Computed values

| Crystal | Space group | Method | Result |
|---|---|---|---|
| V4NiRu5 | P4/mmm | r²SCAN | shortest V–Ru distance 2.48 Å; shortest Ni–Ru distance 2.55 Å |
| Br6HoRbTl2 | R3 | r2SCAN+rVV10 | shortest Ho–Br distance 2.77 Å; shortest Tl–Br distance 3.25 Å; shortest Rb–Br distance 3.27 Å |
| Cu2In3NiScZr2 | Amm2 | r²SCAN | shortest Ni–In distance 2.60 Å; shortest Cu–In distance 2.71 Å; shortest Sc–Cu distance 2.84 Å; shortest Zr–Cu distance 2.84 Å |
| Ca3Mg2Zn | P4/mmm | r²SCAN | shortest Ca–Zn distance 3.19 Å; shortest Ca–Mg distance 3.43 Å |
| CoSi | P21/c | r²SCAN | shortest Co–Si distance 2.28 Å |
| FeRhPd6 | P4/mmm | r²SCAN | shortest Fe–Pd distance 2.72 Å; first-neighbor distance r(Pd–Pd) 2.72 Å; shortest Rh–Pd distance 2.74 Å |
| AgCaY2 | P4mm | r²SCAN | shortest Y–Ag distance 3.08 Å; shortest Ca–Ag distance 3.25 Å; first-neighbor distance r(Y–Y) 3.56 Å |
| GeNaO5P | C2/c | r²SCAN | shortest P–O distance 1.54 Å; shortest Ge–O distance 1.77 Å; shortest Na–O distance 2.19 Å |
| Y2TiTaSi2 | P-4m2 | r²SCAN | shortest Ta–Si distance 2.70 Å; shortest Ti–Si distance 2.70 Å; shortest Y–Si distance 2.96 Å |
| CFeSc | Cmmm | r²SCAN | shortest Fe–C distance 1.88 Å; shortest Sc–C distance 2.24 Å |
| BaO3Pt | P63cm | r²SCAN | shortest Pt–O distance 2.03 Å; shortest Ba–O distance 2.74 Å |
| C6H12CaN4O9S2 | P-1 | r2SCAN+rVV10 | shortest O–H distance 0.97 Å; shortest N–H distance 1.02 Å; shortest C–H distance 1.07 Å; shortest C–N distance 1.33 Å; first-neighbor distance r(C–C) 1.38 Å; shortest O–S distance 1.45 Å |
| BiO6RuY | P-31c | r²SCAN | shortest Ru–O distance 1.94 Å; shortest Y–O distance 2.23 Å; shortest Bi–O distance 2.30 Å |
| La6Pt3Te | P21/m | r²SCAN | shortest La–Pt distance 2.87 Å; shortest La–Te distance 3.37 Å |
| InRh4S8 | F-43m | r²SCAN | shortest Rh–S distance 2.34 Å; shortest In–S distance 2.47 Å |
| Pt2IrSe6 | C2/m | r2SCAN+rVV10 | shortest Ir–Se distance 2.48 Å; shortest Pt–Se distance 2.50 Å |
| Ba12BiPd6 | Im-3 | r²SCAN | first-neighbor distance r(Pd–Pd) 2.75 Å; shortest Ba–Pd distance 3.14 Å; shortest Ba–Bi distance 4.11 Å |
| CuMoO4 | P-1 | r2SCAN+U | shortest Mo–O distance 1.70 Å; shortest Cu–O distance 1.91 Å |
| AgBiO6Y2 | R3 | r²SCAN | shortest Bi–O distance 2.09 Å; shortest Y–O distance 2.22 Å; shortest Ag–O distance 2.30 Å |
| IrNi2 | P-3m1 | r²SCAN | first-neighbor distance r(Ni–Ni) 2.47 Å; shortest Ni–Ir distance 2.59 Å |
| PaRb2S6U2 | C2/m | r2SCAN+rVV10 | shortest Pa–S distance 2.75 Å; shortest U–S distance 2.81 Å; shortest Rb–S distance 3.34 Å |
| WMo3 | P2/m | r²SCAN | first-neighbor distance r(Mo–Mo) 2.73 Å; shortest W–Mo distance 2.73 Å |
| AgV6O15 | Cm | r2SCAN+U | shortest V–O distance 1.56 Å; shortest Ag–O distance 2.42 Å |
| La15Ni8O32 | Cm | r2SCAN+U | shortest Ni–O distance 1.89 Å; shortest La–O distance 2.32 Å |